CsPuH2Br8 in P-1; r2SCAN+rVV10; V/N 31 Å3/atom
Ca8Rh2Pd in Cm; r2SCAN meta-GGA; DOS at E<sub>F</sub> 0.61 per eV per atom